Computed values

rVV10 predicts that C20H28Br2O4 (P21/c) has a ΔEf of -0.27 eV atom⁻¹. PET-OMat-S (machine-learned potential) gives AlNi5Co (I4mm) a ΔEf of -0.14 eV atom⁻¹.